r²SCAN predicts that cubic AuW3 in Pm-3n (uniaxial strain ∥ [111]: -0.8%) has a strain energy per atom of 0.236 meV per atom and a uniaxial tensile stress (negative in compression) of -0.656 GPa. optB88-vdW predicts that InGaMgO4 in R3m (+1.6% biaxial strain in the (0001) plane) has a strain energy per atom of 4.930 meV per atom and an average of the two in-plane principal stresses (tension taken as positive) of 3.821 GPa. r²SCAN gives tetragonal InTlTe2 (-1% (100) biaxial strain) a strain energy per atom of 1.074 meV per atom and an average of the two in-plane principal stresses (tension taken as positive) of -0.499 GPa. SevenNet-0 (machine-learned potential) gives monoclinic Pd3Si4 in C2/m (+3% (100) biaxial strain) a strain energy per atom of 9.318 meV per atom and an average of the two in-plane principal stresses (tension taken as positive) of 3.089 GPa. SevenNet-l3i5 (machine-learned potential) predicts that hexagonal Ga4CoRuSc3 in P-6 (-1.6% (0001) biaxial strain) has a strain energy per atom of 4.059 meV per atom and an average of the two in-plane principal stresses (tension taken as positive) of -2.371 GPa. r²SCAN gives monoclinic SnBa2Te3 in C2/c (-1.5% (001) biaxial strain) a strain energy per atom of 3.722 meV per atom and an average of the two in-plane principal stresses (tension taken as positive) of -0.953 GPa. GGA-PBEsol predicts that rhombohedral CaSiF6 in R-3 (uniaxial strain ∥ [0001]: +2%) (remark: doubtful: the pseudopotential, basis or grid may have caused an error) has a strain energy per atom of 0.846 meV per atom. PET-OMAD-S (machine-learned potential) gives monoclinic Nb2Hf2B3 in C2/m (+2% biaxial strain in (001), no Poisson relaxation) a strain energy per atom of 12.82 meV per atom and an average of the two in-plane principal stresses (tension taken as positive) of 7.084 GPa. BLYP predicts that trigonal Te in P3121 (uniaxial strain ∥ [0001]: -1.2%) has a strain energy per atom of 0.590 meV per atom and a uniaxial tensile stress (negative in compression) of -0.304 GPa. PET-MAD-S 1.6 (machine-learned potential) gives monoclinic Nb13CuO33 in C2/m (+4.5% biaxial strain in (100), no Poisson relaxation) a strain energy per atom of 54.68 meV per atom and an average of the two in-plane principal stresses (tension taken as positive) of 11.86 GPa. PET-MAD-S 1.6 (machine-learned potential) gives monoclinic Ge4SeTe3 in Cm (+3.6% [010]/[001] shear strain) a strain energy per atom of 5.148 meV per atom and a stress in shear of 1.695 GPa. GGA-PBEsol gives rhombohedral Ag3Na3As2 in R-3m (uniaxial strain ∥ [1-100]: +2.4%) a strain energy per atom of 1.283 meV per atom and a uniaxial tensile stress (negative in compression) of 0.799 GPa. rigid-ion Morse (force field) predicts that cubic Ni2GeO4 in Fd-3m (uniaxial strain ∥ [110]: -3%) has a strain energy per atom of 7.589 meV per atom and a uniaxial tensile stress (negative in compression) of -8.129 GPa. GFN1-xTB (tight binding) gives rhombohedral Bi4Se3Te3 in R3m (+2.4% strain along [11-20], no Poisson relaxation) a strain energy per atom of 2.581 meV per atom and a uniaxial tensile stress (negative in compression) of 1.581 GPa. r²SCAN+D3(BJ) gives monoclinic PtZrS4 in P2/m (uniaxial strain ∥ [001]: +0.5%) a strain energy per atom of 0.145 meV per atom and a uniaxial tensile stress (negative in compression) of 0.452 GPa. CHGNet 0.3.0 (machine-learned potential) gives Rh3IrAl4 in P4/mmm (+2% biaxial strain in the (110) plane) a strain energy per atom of 6.589 meV per atom and an average of the two in-plane principal stresses (tension taken as positive) of 3.773 GPa.